Task: estimate the r²SCAN+U result for Sr7CuW16O48 (strontium copper tungsten oxide) in No. 1.
Answer: net moment 0.2 μB per atom

Task: estimate the HSE result for Ag3AsSe4 in No. 31.
Answer: calculated least direct gap 0.97 eV

Task: estimate the the study of doping limits (r²SCAN, against HSE06's band edges) result for Ba3ZnO4 (barium zinc oxide) in No. 62.
Answer: n-type doping limit below the conduction-band bottom 1.83 eV

Task: estimate the GGA-PBEsol result for orthorhombic molybdenum nickel boride.
Answer: calculated band gap 0.0 eV
Experimentally, it has a band gap of 0 eV (metallic, no gap).

Q: What does r²SCAN+U give for the Fe2O5Te(100) surface in No. 14?
A: The surface energy is 0.7 J/m².

Q: What does r²SCAN+rVV10 give for the intermetallic LaScAu(001) surface in No. 129?
A: The surface energy is 1.1 J/m².

Q: What does r²SCAN give for the (011) facet of Ni2CrSe4 (nickel chromium selenide) in No. 74?
A: The adsorption energy of F by r2SCAN is 0.178 eV.

Q: What does r²SCAN+rVV10 give for the terbium monobromide(0001) surface in No. 166?
A: The surface energy is 0.1 J/m².

Task: estimate the r²SCAN result for Ba3MoN3 (barium molybdenum nitride) in No. 176.
Answer: bulk modulus 39 GPa

Q: What does r²SCAN give for intermetallic MoRh2 in No. 62?
A: The net moment is 0.0 μB per atom.

Task: estimate the RPBE result for the intermetallic CuIn3(001) surface in No. 11 (remark: relaxed again to a volume 10% larger than its try's).
Answer: adsorption energy of COOH by RPBE 0.23 eV, adsorption energy of HCOO by RPBE -0.71 eV and adsorption energy of COOH less that of HCOO by RPBE 0.933 eV

Q: What does r²SCAN+rVV10 give for CuOPTh in No. 129?
A: The net moment is 0.0 μB per atom.

Q: What does r²SCAN give for the (110) facet of CuBe2GaTe4 (copper beryllium gallium telluride) in No. 82?
A: The surface energy is 0.5 J/m².

Task: estimate the r²SCAN result for the M'-type gadolinium tantalate(010) surface.
Answer: ionization potential 7.6 eV

Task: estimate the r²SCAN+rVV10 result for Co2TcTe4 (cobalt technetium telluride) in No. 12.
Answer: largest atomic moment 1.57 μB, magnetisation 0.00 T, size of the spin polarisation at Fermi level 0.00 % and lead of parallel spins over the best other order -65 meV per magnetic atom

Q: What does r²SCAN give for ScPtP in P-6m2?
A: The energy of formation is -1.3 eV per atom.

Task: estimate the r²SCAN+rVV10 result for Ba3CuZn3 in C2/m.
Answer: density 5.35 g/cm³, energy above competing phases 50 meV/atom, cohesive energy 2.38 eV/atom and states at Fermi level 0.72 per eV per atom

Q: What does r²SCAN give for intermetallic Zr2Pd2Ag in No. 139?
A: The energy of formation is -0.5 eV per atom.

Q: What does r²SCAN give for the intermetallic LiIr(0001) surface in No. 187?
A: The work function is 2.0 eV.

Q: What does HSE give for KZnAs (potassium zinc arsenide) in No. 194?
A: The calculated least direct gap is 1.24 eV and the calculated band gap with spin-orbit coupling is 1.14 eV.

Q: What does r²SCAN give for CaCo2As2 (calcium cobalt arsenide) in No. 139?
A: The shear modulus is 58 GPa and the Young's modulus is 143 GPa.

Task: estimate the r²SCAN result for BaLa8CoSi6O26 in P3.
Answer: energy of formation -3.4 eV per atom

Q: What does r²SCAN give for a neutral O-site vacancy (VO) in Ruddlesden–Popper NaNdO4Ti in No. 129 (remark: 4f moments left out)?
A: The change of the net moment by a vacancy is 0.00 μB.

Q: What does r²SCANh give for ScGa11Al4P16 in I-42m?
A: The volume is 21 Å³ per atom.